First-principles data

crystal	system	theory	remark	result
aqueous-phase reaction between HOCl and GeH<sub>2</sub>(GeH<sub>3</sub>)<sub>2</sub> forming HCl and GeH<sub>2</sub>(GeH<sub>3</sub>)(OGeH<sub>3</sub>)	1 M in pure H2O, no dissociation, no explicit solvent waters	DLPNO-CCSD(T)/CBS//B3LYP-D4 plus ωB97M-V/SMD solvation	checked against only a few measurements	Gibbs free energy of reaction at 25 °C -256.9 kJ/mol
clean Si(111)-2×2 with adatoms	reaction GeH4(g) → GeH3* + H* (dissociative adsorption; GeH3 goes to the Si adatom and H to the Si rest atom) at an adatom and the nearest rest atom (bare Si and bare Si), 1.54 nm² cell	r²SCAN+rVV10	not checked against measurements	E<sub>ads</sub> before reaction (negative = bound) -0.27 eV; reaction energy relative to the separated reactants -1.94 eV
a-InGaO (In:Ga = 1:1)	Ga atom (bonded to 4 O; 2.72 Å from the defect) at an O vacancy holding one H (charge +1; as H on metal; the missing O was bonded to 1 In and 2 Ga; nearest metals Ga at 1.8 Å, In at 2.0 Å, Ga at 2.7 Å, Ga at 3.0 Å and In at 3.2 Å)	LAK on r²SCAN geometries	such values missed their lab check; a learned potential made the glass	C_Q(⁷¹Ga) -26.0 MHz
bare W(110) surface	reaction HfCp(NMe2)3 → C11H22HfN3* + H* (by C-H scission; HfCp(NMe2)3 = (cyclopentadienyl)tris(dimethylamido)hafnium) at a full inhibitor layer of butanal (bound by butanal → C4H7O* + ½ H2; 4.0 per nm²), less one molecule per cell,, lateral cell area 1.48 nm², under 10 Pa of gas	transition-state theory on r²SCAN+rVV10	not checked against measurements; with estimated vibrations	Arrhenius activation energy at 250 °C, relative to the adsorbed state 0.34 eV; base-10 logarithm of the Arrhenius A factor for reaction from the adsorbed precursor state in s⁻¹ at 250 °C 8.2; log10[k(250 °C)/s⁻¹] for the adsorbed precursor state reacting 5.0; log10 of the reactive sticking coefficient at 250 °C -5.1
NH<sub>2</sub> adsorbed on the fluorinated m-HfO<sub>2</sub>(-111) surface with a surface F density of 18.3 nm⁻²	0.76 intact molecules per nm²	ωB97M-V//r²SCAN+rVV10	not checked against measurements; the surface is metastable, as it has a lower form; a bond of the surface opens	adsorption energy E<sub>ads</sub> (negative = exothermic) -1.14 eV
amorphous oxide with a metal composition of In:Ga:Zn = 1:3:2	O atom (neighbours Zn at 1.99 Å (which has 4 O), Ga at 2.06 Å (5 O), In at 2.22 Å (5 O), In at 2.39 Å (4 O); 3.49 Å from the defect) at an O vacancy holding one H (charge 0; as H on metal; the missing O was bonded to 1 In, 1 Ga and 1 Zn; nearest metals Zn at 1.9 Å, In at 2.2 Å, Ga at 2.9 Å, Zn at 3.3 Å and Zn at 3.7 Å)	LAK on r²SCAN geometries	not checked against measurements; a learned potential made the glass; this form is never the stable one in HSE06	¹⁷O isotropic hyperfine coupling constant -47.8 MHz; smallest-magnitude principal component of the oxygen-17 hyperfine interaction -37.7 MHz; ¹⁷O hyperfine tensor eigenvalue of second-largest magnitude -37.9 MHz; ¹⁷O hyperfine coupling A<sub>zz</sub> (largest-magnitude principal value) -67.8 MHz
inward F diffusion at Mo(110)	1.8 F atoms/nm², from its most stable site on the surface to that 2.15 to 4.3 Å deep	rev-vdW-DF2	not checked against measurements	overall classical barrier height (ZPE excluded) 6.11 eV; ZPE(TS) − ZPE(IS) 0.02 eV; attempt frequency at 300 °C 1.8e+12 s⁻¹
reaction SiH2Cl2* → SiH2Cl* + Cl* on Si-terminated C54-TiSi2(111) precovered with 10.3 Cl per nm²	A = 1.36 nm²	harmonic transition-state theory on rev-vdW-DF2	this method missed its lab check on clean surfaces' barriers; the surface itself rearranges; the layer rearranges into a lower form than its reference; an adsorbed state may be short-lived; the layer has a lower arrangement that the search missed; counts from the reactant's rearranged layer; may include a further rebuilding of the surface; only an estimate, as no saddle converged	log10(k<sub>1</sub>/s⁻¹), forward step, T = 200 °C -21.3; log10(k<sub>1</sub>/s⁻¹), forward step, T = 300 °C -15.7; log10(k<sub>1</sub>/s⁻¹), forward step, T = 400 °C -11.9; log10(k<sub>rev</sub>/s⁻¹) at 300 °C, per site at unit coverages -12.7